Calculated properties

According to r2SCAN+rVV10, one H2 molecule in SiO2 (amorphous, low density) (single-cell bottleneck, center-to-nearest-atom distance 3.24 Å in the pristine glass, closest approach 2.95 Å between H and O) (remark: not checked against measurements; the glass is a bond-switching model; the top is approximate, as no saddle converged) has an energy barrier for permeation from the gas phase to the highest saddle point on the most favourable path through the glass of -0.06 eV, an energy barrier for diffusion along the easiest path through the glass (highest point minus lowest-energy site) of 0.06 eV and a ZPVE contribution to the permeation energy barrier of 0.03 eV.